{"formula": "Sn₂InN", "sg": "R3m", "xc": "DFT-HSE06", "density of states N(E) averaged over approximately EF ± 0.2 eV [states/eV per atom]": 0.313, "average Fermi velocity [10⁵ m/s]": 9.537}
{"formula": "trigonal iron thiogallate", "case": "ferromagnetic (0001) planes stacked antiferromagnetically", "xc": "SOGGA11", "maximum local spin moment [μB]": 3.311}
{"formula": "NiPt₃S₄", "sg": "Fmmm", "xc": "DFT-HSE06", "calculated bandgap [eV]": 1.2}
{"formula": "RbCuZnS₂", "sg": "Cmme", "xc": "TM", "enthalpy of formation [eV per atom]": -0.8}
{"formula": "LuI₃O₉", "sg": "P2₁/c", "xc": "DFT-HSE06", "calculated bandgap [eV]": 5.4}
{"formula": "RuH₃", "sg": "Pm3̄m", "case": "constrained to the FeH₃ lattice", "xc": "DFT-PBEsol", "density of states N(E) averaged over approximately EF ± 0.2 eV [states/eV per atom]": 0.235, "average Fermi velocity [10⁵ m/s]": 7.959, "G_VRH [GPa]": 196.0, "E_Hill [GPa]": 528.8, "elastic constant C11 [GPa]": 1117, "elastic constant C12 [GPa]": 315.8}
{"formula": "chalcopyrite copper aluminum ditelluride", "case": "+1.6% strain along the [100] axis, no transverse cell relaxation", "xc": "DFT-r2SCAN", "calculated bandgap [eV]": 1.6, "experimental value": "unstrained CuAlTe2 (chalcopyrite, I-42d): band gap = 2.06 eV (300 K)"}
{"formula": "ScIrCoB₂", "sg": "I4̄m2", "xc": "DFT (LDA)", "remark": "doubtful: it includes the strain energy of another functional's geometry", "enthalpy of formation [eV per atom]": -0.7}